DFT results

crystal & space group & case & theory & remark & result \\
\hline
rubidium sodium hydride (RbNa$_{2}$H$_{3}$) & Immm & ε_[001] = +0.75%, uniaxial & DFT-PBEsol & - & total energy per atom referenced to zero strain 0.098 meV per atom; axial stress under uniaxial loading (tensile positive) 0.233 GPa \\
Sr-Pd-Au-Ag compound SrPdAuAg & I$\bar{4}$m2 & - & r²SCAN+SOC & - & formation energy from the elements -0.35 eV atom⁻¹ \\
Ge$_{2}$Si & P$\bar{3}$m1 & +0.75% equibiaxial strain in (0001) & Tersoff (force field) & - & volume 22.0 Å³ per atom \\
HfPt2 & I4/mmm & - & DFT-HSE06 & - & formation energy from the elements -1.20 eV atom⁻¹ \\
alpha-ThSi2-type LaSi$_{2}$ & I4$_{1}$/amd & - & PBEsol+U & - & near-Fermi-level density of states (DOS, window half-width ≈ 0.2 eV) 0.510 states/eV per atom \\
scandium hafnium oxide (Sc$_{2}$HfO) & P6$_{3}$/mmc & - & DFT-PBEsol & - & volume 16.6 Å³ per atom \\
HfK$_{2}$F$_{4}$Br$_{2}$ & C2/m & - & DFT-r2SCAN & - & avg. NN distance (Br) 2.667 Å \\
In2GaAl3Sb6 & P31m & - & SevenNet-l3i5 (machine-learned potential) & - & Voigt–Reuss–Hill shear modulus 16.14 GPa; Young's modulus E in the Hill approximation 42.87 GPa; elastic stiffness c11 66.39 GPa; elastic stiffness c12 33.19 GPa; elastic stiffness c13 26.81 GPa; elastic stiffness c33 68.20 GPa \\
chalcopyrite CdGeP$_{2}$ & I$\bar{4}$2d & +0.5% equibiaxial strain in (001) & DFT-HSE06 & - & frequency of the lowest Γ-point optical mode (negative values denote imaginary frequencies) 67.13 cm^-1 \\
Zn$_{2}$HgBeMg$_{2}$Te$_{6}$ & C2 & - & DFT-PBEsol & doubtful & static k value 11.3 \\
AlB6N4P3 & R3m & +3% biaxial strain in the (0001) plane, other dimensions held & DFT-r2SCAN & - & frequency of the lowest Γ-point optical mode (negative values denote imaginary frequencies) 104.1 cm^-1 \\
ordered Mg$_{0.2}$Zn$_{0.8}$S$_{0.6}$Te$_{0.4}$ & Imm2 & ε_[100] = +1%, uniaxial & DFT-PBEsol & - & volume 23.3 Å³ per atom \\